We ran WC on GaBNP in P3m1, #156 (at 10 GPa) and found that its theoretical band gap is 0.67 eV. We ran MACE-MPA-0 (machine-learned potential) on Mg2CdZnSe4 in Cm and found that its lowest Γ-point phonon frequency excluding acoustic modes (imaginary reported as negative) is 39.51 cm-1. When B2 HfCo in Pm-3m (at 12 GPa) is calculated with DFT (PBEsol) (remark: not the ground state), the average Fermi velocity is 4.257 10⁵ m/s and the spin polarization P close to the Fermi level is -5.52 %. We ran DFT-LDA on a freestanding sheet of CuI (copper(I) iodide) and found that its ionization energy is 4.82 eV. Experiment gives unstrained Y2O3 (cubic, Ia-3) a band gap of 5.6 eV. When Y2O3 (yttrium oxide) in R-3c, #167 (+1.5% biaxial strain in the (0001) plane) is calculated with GW (G0W0 from PBEsol), the theoretical band gap is 5.71 eV. We ran r2SCAN meta-GGA on AlScN2 in P4/mmm, #123 (+0.8% biaxial strain in the (110) plane) and found that its theoretical band gap is 1.13 eV. When InGaS3 in P63/mmc is calculated with PET-OMAD-S (machine-learned potential), the incompressibility is 76 GPa. We ran HSE06@PBE on GeSnO4 in Pmn21, #31 and found that its theoretical minimum direct energy gap is 2.789 eV.